Compound & Space group & Theory & Mean atomic volume [Å^3/atom] \\
\hline
Ta8Si & I4/mmm & PET-OMat-S (machine-learned potential) & 17.7 \\